DFT results

r2SCAN+rVV10 gives a shorted MIM capacitor with a wurtzite Al0.67Sc0.33N(0001) dielectric and Pt(111) electrodes (8 cation planes thick, ordered alloy with zigzag chains of the rarer cation, fcc Pt strained to fit the film, abrupt single-domain model, polarized from bottom to top, with one N moved from the film's outermost layer into the electrode at the top interface, one per 55 Å², neutral cell, planes counted from the interface that the polarization points away from) (remark: not checked against measurements) a ΔE_band relative to EF at cation plane no. 1 (defective − defect-free) of -0.11 eV, a ΔE_band relative to EF at cation plane no. 2 (defective − defect-free) of -0.22 eV, a ΔE_band relative to EF at cation plane no. 3 (defective − defect-free) of -0.35 eV, a ΔE_band relative to EF at cation plane no. 4 (defective − defect-free) of -0.49 eV, a ΔE_band relative to EF at cation plane no. 5 (defective − defect-free) of -0.65 eV and a ΔE_band relative to EF at cation plane no. 6 (defective − defect-free) of -0.77 eV. rev-vdW-DF2 predicts that Ni(CO)4 on Al/Ni-terminated NiAl(110) with 10.7 preadsorbed H atoms/nm² (0.94 nm² of surface per periodic cell) (remark: the layer rearranges into a higher form than its reference, and a lower one may exist) has a Bader net charge Q_ads of -0.82 e, a change in work function due to adsorption of 0.41 eV and a largest harmonic frequency of the adsorbed species of 2053 cm^-1. rev-vdW-DF2//r2SCAN+rVV10 gives the reaction GeH3* + H* → GeH2* + H2(g) (elimination from an adsorbed fragment; the group's H leaves with the other site's H) at the two atoms of one dimer (Ge-GeH3 and Ge-H) on otherwise H-covered Si(001) with a (2×1) reconstruction (cell cross-section 2.36 nm² parallel to the surface) (remark: not checked against measurements; the path ends above the lowest product, and the step's own rise may be far lower; the path's product lies well above the lowest) an overall energy barrier including desorption (largest rise from any state to a later one) of 1.79 eV. r2SCAN+rVV10 gives an F atom (in F6W; bonded to W, and to Al of the surface; one of 2 alike) of reacted WF6 (turned into F6OW (with O from the slab, on Al)) on OH/H-terminated AlN(10-10) (one OH on each top-layer Al, one H on each top-layer N) (adsorbate coverage of 1.08 per nm²) (remark: the surface is metastable, as it has a lower form; other products may be lower) a F-W bond distance of 2.23 angstrom, a r(F_ads–Al_surf) of 1.98 angstrom and a height z (z = 0 at the top heavy atom of the adsorbate-free surface) of -0.2 angstrom.